{"formula": "AgCaF4", "sg": "I4/mcm", "xc": "HSE06", "calculated direct band gap [eV]": 3.22}
{"formula": "langasite-type BTGS", "xc": "HSE06", "calculated direct band gap [eV]": 5.74, "calculated density [g/cm^3]": 5.46, "energy relative to competing phases [meV/atom]": -17}
{"formula": "BiTmTe3", "sg": "R3m", "xc": "HSE06", "remark": "4f levels left out", "calculated direct band gap [eV]": 1.47}
{"formula": "stannite-type CdCu2GeTe4", "xc": "HSE06", "calculated direct band gap [eV]": 0.73, "calculated energy gap including spin-orbit interaction [eV]": 0.44}
{"formula": "1T-hafnium disulfide", "sg": "P-3m1", "xc": "HSE06", "calculated direct band gap [eV]": 2.72, "calculated energy gap including spin-orbit interaction [eV]": 1.69, "measured": "band gap = 1.9 eV"}
{"formula": "Sn2InNa", "sg": "P212121", "xc": "HSE06", "calculated direct band gap [eV]": 0.81, "calculated energy gap including spin-orbit interaction [eV]": 0.45}
{"formula": "γ′-gallium selenide", "xc": "HSE06", "calculated direct band gap [eV]": 1.70, "calculated energy gap including spin-orbit interaction [eV]": 1.67, "measured": "GaSe (layered): band gap = 2.05 eV; GaSe (ε, P-6m2): smallest direct gap = 2.13 eV (single crystal, 4.2 K, magneto-optical absorption)"}
{"formula": "AgTl3Te2", "sg": "P21/c", "xc": "HSE06", "calculated direct band gap [eV]": 1.14}
{"formula": "hexagonal BTO", "sg": "P63/mmc", "xc": "HSE06", "calculated direct band gap [eV]": 3.32, "measured": "BaTiO3 (P4mm): smallest direct gap = 3.05 eV (298 K, optical absorption)"}
{"formula": "LiGeTe2", "sg": "P-1", "xc": "HSE06", "calculated direct band gap [eV]": 1.23, "calculated energy gap including spin-orbit interaction [eV]": 0.94}
{"formula": "Mg4CdSe5", "sg": "Cmc21", "xc": "HSE06", "calculated direct band gap [eV]": 3.15}
{"formula": "chalcopyrite copper gallium diselenide", "sg": "I-42d", "xc": "HSE06", "calculated direct band gap [eV]": 1.41, "calculated energy gap including spin-orbit interaction [eV]": 1.34, "measured": "band gap = 1.7 eV (chalcopyrite, direct), band gap = 1.7 eV (chalcopyrite)"}
{"formula": "TaCu2AgS4", "sg": "P-42m", "xc": "HSE06", "calculated direct band gap [eV]": 3.44, "calculated energy gap including spin-orbit interaction [eV]": 2.82, "calculated density [g/cm^3]": 4.73, "energy relative to competing phases [meV/atom]": -7}
{"formula": "thallium bismuth telluride (TlBiTe2)", "sg": "R-3m", "xc": "HSE06", "calculated direct band gap [eV]": 0.76, "calculated energy gap including spin-orbit interaction [eV]": 0.00}
{"formula": "InZnPS", "sg": "R3m", "xc": "B3LYP", "calculated direct band gap [eV]": 1.79, "calculated density [g/cm^3]": 4.19, "energy relative to competing phases [meV/atom]": 58}
{"formula": "Ruddlesden-Popper barium orthostannate", "sg": "I4/mmm", "xc": "HSE06", "calculated direct band gap [eV]": 4.71}
{"formula": "Cu2ZnSiTe2S2", "sg": "C2", "xc": "HSE06+D3", "calculated direct band gap [eV]": 1.99, "calculated energy gap including spin-orbit interaction [eV]": 1.88, "calculated density [g/cm^3]": 5.29, "energy relative to competing phases [meV/atom]": 34}
{"formula": "HgTl2SiTe4", "sg": "I-42m", "xc": "HSE06", "calculated direct band gap [eV]": 1.21, "calculated energy gap including spin-orbit interaction [eV]": 0.95}
{"formula": "NaTl3Se4", "sg": "P4/mcc", "xc": "r²SCAN", "calculated direct band gap [eV]": 1.25}
{"formula": "gallium nitride (GaN)", "xc": "HSE06", "calculated direct band gap [eV]": 3.21, "measured": "band gap = 3.4 eV (2H)"}
{"formula": "CaLi2SiSe4", "sg": "I-42m", "xc": "r2SCAN+rVV10", "calculated direct band gap [eV]": 2.21}
{"formula": "AgHg2InS4", "sg": "I-4", "xc": "HSE06", "calculated direct band gap [eV]": 0.90, "calculated energy gap including spin-orbit interaction [eV]": 0.87}
{"formula": "barium monofluorophosphate (BaPO3F)", "sg": "P21/c", "xc": "HSE06", "calculated direct band gap [eV]": 7.32, "calculated energy gap including spin-orbit interaction [eV]": 7.32}
{"formula": "Ca3GeSi2O9", "sg": "P-1", "xc": "HSE06", "calculated direct band gap [eV]": 6.41}